Ag2Ba2SbP (space group No. 187); r2SCAN+rVV10; rms vibrational amplitude of barium along a single axis at T = 0 K 0.040 Å; rms vibrational amplitude of silver along a single axis at T = 0 K 0.045 Å; rms vibrational amplitude of antimony along a single axis at T = 0 K 0.040 Å; rms vibrational amplitude of phosphorus along a single axis at T = 0 K 0.058 Å
lithium beryllium arsenide (LiBeAs) (space group No. 129); DFT (r2SCAN); rms vibrational amplitude of lithium along a single axis at T = 0 K 0.100 Å; rms vibrational amplitude of beryllium along a single axis at T = 0 K 0.071 Å; rms vibrational amplitude of arsenic along a single axis at T = 0 K 0.041 Å
CdZnS2 (space group Pna21); DFT (r2SCAN); rms vibrational amplitude of cadmium along a single axis at T = 0 K 0.045 Å; rms vibrational amplitude of zinc along a single axis at T = 0 K 0.048 Å; rms vibrational amplitude of sulfur along a single axis at T = 0 K 0.051 Å
SmScO3 (space group Pnma); DFT (r2SCAN); rms vibrational amplitude of samarium along a single axis at T = 0 K 0.032 Å; rms vibrational amplitude of scandium along a single axis at T = 0 K 0.039 Å; rms vibrational amplitude of oxygen along a single axis at T = 0 K 0.056 Å
zinc scandium aluminum oxide (Zn3ScAlO6) (space group No. 160); DFT (r2SCAN); rms vibrational amplitude of zinc along a single axis at T = 0 K 0.041 Å; rms vibrational amplitude of scandium along a single axis at T = 0 K 0.041 Å; rms vibrational amplitude of aluminum along a single axis at T = 0 K 0.043 Å; rms vibrational amplitude of oxygen along a single axis at T = 0 K 0.052 Å
SrCuP (space group P63/mmc); DFT (r2SCAN); rms vibrational amplitude of strontium along a single axis at T = 0 K 0.042 Å; rms vibrational amplitude of copper along a single axis at T = 0 K 0.046 Å; rms vibrational amplitude of phosphorus along a single axis at T = 0 K 0.050 Å
thallium lead chloride (TlPb2Cl5) (space group No. 14); r2SCAN+rVV10; rms vibrational amplitude of thallium along a single axis at T = 0 K 0.049 Å; rms vibrational amplitude of lead along a single axis at T = 0 K 0.041 Å; rms vibrational amplitude of chlorine along a single axis at T = 0 K 0.064 Å
lithium iron bromide (Li2FeBr4) (space group No. 65); r2SCAN+U; rms vibrational amplitude of lithium along a single axis at T = 0 K 0.114 Å; rms vibrational amplitude of iron along a single axis at T = 0 K 0.052 Å; rms vibrational amplitude of bromine along a single axis at T = 0 K 0.050 Å
SrMo2O12As2 (space group No. 14); DFT (r2SCAN); rms vibrational amplitude of strontium along a single axis at T = 0 K 0.050 Å; rms vibrational amplitude of molybdenum along a single axis at T = 0 K 0.035 Å; rms vibrational amplitude of arsenic along a single axis at T = 0 K 0.035 Å; rms vibrational amplitude of oxygen along a single axis at T = 0 K 0.061 Å
ZnOHF (space group No. 62); DFT (r2SCAN); rms vibrational amplitude of zinc along a single axis at T = 0 K 0.044 Å; rms vibrational amplitude of oxygen along a single axis at T = 0 K 0.058 Å; rms vibrational amplitude of hydrogen along a single axis at T = 0 K 0.136 Å; rms vibrational amplitude of fluorine along a single axis at T = 0 K 0.064 Å
CaPO3 (space group P21/c); DFT (r2SCAN); rms vibrational amplitude of calcium along a single axis at T = 0 K 0.050 Å; rms vibrational amplitude of phosphorus along a single axis at T = 0 K 0.044 Å; rms vibrational amplitude of oxygen along a single axis at T = 0 K 0.063 Å
IrSe2F (space group No. 12); DFT (r2SCAN); rms vibrational amplitude of iridium along a single axis at T = 0 K 0.028 Å; rms vibrational amplitude of selenium along a single axis at T = 0 K 0.038 Å; rms vibrational amplitude of fluorine along a single axis at T = 0 K 0.062 Å
NaKGeO3 (space group No. 33); DFT (r2SCAN); rms vibrational amplitude of potassium along a single axis at T = 0 K 0.063 Å; rms vibrational amplitude of sodium along a single axis at T = 0 K 0.063 Å; rms vibrational amplitude of germanium along a single axis at T = 0 K 0.038 Å; rms vibrational amplitude of oxygen along a single axis at T = 0 K 0.064 Å
YPSe2S2 (space group No. 2); r2SCAN+rVV10; rms vibrational amplitude of yttrium along a single axis at T = 0 K 0.045 Å; rms vibrational amplitude of phosphorus along a single axis at T = 0 K 0.049 Å; rms vibrational amplitude of selenium along a single axis at T = 0 K 0.047 Å; rms vibrational amplitude of sulfur along a single axis at T = 0 K 0.058 Å
cobalt germanide (Co2Ge) (space group No. 62); DFT (r2SCAN); rms vibrational amplitude of cobalt along a single axis at T = 0 K 0.041 Å; rms vibrational amplitude of germanium along a single axis at T = 0 K 0.038 Å
vanadium bromide (VBr2) (space group No. 164); r2SCAN+U+rVV10; rms vibrational amplitude of vanadium along a single axis at T = 0 K 0.047 Å; rms vibrational amplitude of bromine along a single axis at T = 0 K 0.046 Å